First-principles data

compound  space group  system  functional  result  expt.
Al8PAs3Sb4  Pm, #6  Sn_Al (site 7 of 8), substituted fraction x = 1/16  mTASK  calculated widest gap near the Fermi level 0.508 eV; calculated gap between filled and empty levels 0.000 eV  -
U4Pd3PtAu16  P-43m  -  SevenNet-0 (machine-learned potential)  volume 19.9 Å³/atom  -
yttrium oxide  R-3c, #167  -  HSE06  formation energy -3.69 eV/atom  Y2O3 (α, Ia-3): formation enthalpy -1905.4 kJ/mol (298 K)
Sc6As2PSb3  C2/m  -  HSEsol+SOC  calculated band gap 0.00 eV  -